First-principles data

| Formula | Symmetry | Method | Bulk modulus B [GPa] | lab value |
|---|---|---|---|---|
| Al3As4Ga2InP2 | P1 | GFN1-xTB (tight binding) | 54 | - |
| rock-salt InN | Fm-3m | r2SCAN | 187 | bulk modulus = 163 GPa (rock-salt, high-pressure phase, zero-pressure value, energy-dispersive XRD) |
| CdHgS3Zn | Imm2 | PET-OMAD-S+D3(BJ) (machine-learned potential) | 70 | - |
| S3Th | P21/m | MACE-MPA-0+D3(BJ) (machine-learned potential) | 45 | - |